Simulation summary

* lanthanum magnesium palladium antimonide La2MgPd4Sb3 in P-4m2: DFT (r2SCAN) ε′(633 nm) 3.5, imaginary dielectric function ε2(633 nm) 13
* Nb4MoRu3 in Pmmm: DFT (r2SCAN) ε′(633 nm) 12, imaginary dielectric function ε2(633 nm) 41
* indium hafnium nitride InHf4N3 in P6_3/mmc: DFT (r2SCAN) ε′(633 nm) -4.4, imaginary dielectric function ε2(633 nm) 24
* Rh-Ir-Zn compound Rh5IrZn6 in Cmmm: DFT (r2SCAN) ε′(633 nm) -1.3, imaginary dielectric function ε2(633 nm) 9.9